When a crystal of silicon grown at 900 °C with gallium impurities at a density of 10^19.9 cm⁻³ is calculated with VASP (PBEsol) (remark: in holes, at the solubility limit), the doping limit in cm⁻³ (log10) is 19.88.

When hexagonal 4H-SiC with Ga at a doping level of 10^20.15 cm⁻³ (growth conditions: 1600 °C, anion share 1) is calculated with VASP (PBEsol with hybrid band edges) (remark: in holes, at the solubility limit), the doping limit in cm⁻³ (log10) is 15.26.

When GaAs:Zn ([Zn] = 10^18.7 cm⁻³, growth temperature 800 °C, anion share 0.3) is calculated with HSE (33% exact exchange) defect and phase energies with PBEsol corrections in mass action (remark: in holes, at the solubility limit), the doping limit in cm⁻³ (log10) is 19.77.

We ran HSE (33% exact exchange) defect energies in mass action on SnS doped to 10^18 cm⁻³ with sodium, grown at 500 °C in 10^−2.5 bar of hydrogen with the anion chemical potential a fraction 1 of the way from the anion-poor to the anion-rich limit, and subsequently annealed at 275 °C (remark: hydrogen from H2 or its compound with the anion, whichever gives it the lower chemical potential; in holes, at the solubility limit) and found that its doping limit in cm⁻³ (log10) is 19.78.

We ran VASP (PBEsol) on hexagonal 4H-SiC with Al at a doping level of 10^18.9 cm⁻³ (growth conditions: 1800 °C, anion share 1) (remark: in holes, at the solubility limit) and found that its doping limit in cm⁻³ (log10) is 20.32.

When GaAs:Be ([Be] = 10^20.58 cm⁻³, growth temperature 900 °C, anion share 0.6) is calculated with our DFT code (r2SCAN) (remark: in holes, at the solubility limit), the doping limit in cm⁻³ (log10) is 20.77.

When GaSb, doped with 10^20.4 cm⁻³ Zn, grown at 700 °C with anion share 0.8 is calculated with VASP (PBEsol with hybrid band edges) (remark: in holes, at the solubility limit), the doping limit in cm⁻³ (log10) is 20.43.

When Si_(1−x)Ge_x (x = 35%) doped with 10^20 cm⁻³ Ga and grown at 400 °C is calculated with our DFT code (r2SCAN) (remark: in holes, at the solubility limit), the doping limit in cm⁻³ (log10) is 19.60.

When a crystal of germanium grown at 700 °C with gallium impurities at a density of 10^19.92 cm⁻³ is calculated with VASP (PBEsol with hybrid band edges) (remark: in holes, at the solubility limit), the doping limit in cm⁻³ (log10) is 20.49.

When WS2, doped with 10^20.62 cm⁻³ Ta, grown at 1100 °C with anion share 0.65 is calculated with VASP (PBEsol) (remark: in holes, at the solubility limit), the doping limit in cm⁻³ (log10) is 20.97.

When SnSe:Na ([Na] = 10^19.58 cm⁻³, growth temperature 450 °C, anion share 1) is calculated with VASP (PBEsol with hybrid band edges) (remark: in holes, at the solubility limit), the doping limit in cm⁻³ (log10) is 19.93.

We ran VASP (PBEsol with hybrid band edges) on the 4H polytype of SiC containing 10^17.8 Al dopant atoms/cm³ after 2000 °C growth in a 10^−1 bar hydrogen ambient with anion share 0.1 followed by annealing at 1200 °C (remark: hydrogen from H2 or its compound with the anion, whichever gives it the lower chemical potential; in holes, at the solubility limit) and found that its doping limit in cm⁻³ (log10) is 16.82.